Calculated properties

Within HSE06 ΔSCF on r2SCAN+rVV10 geometries, a C atom (bonded to 2 H, C and Al; C-C 1.53 Å, C-Al 2.00 Å) of intact adsorbed AlEt3 on OH- and NH-covered beta-phase Si3N4(0001) (6.0 and 6.0 per nm², respectively) (coverage 0.67 per nm²) (remark: not checked against measurements; the surface is metastable, as it has a lower form) is found to have a C 1s binding energy shift relative to C bonded to 2 H, C and Al in gas-phase triethylaluminum of -0.74 eV.

Within optB86b-vdW on r2SCAN geometries, Zn_i in zirconium in P63/mmc (remark: not checked against measurements) is found to have a dissolution energy of Zn, referenced to bulk Zn of 1.68 eV.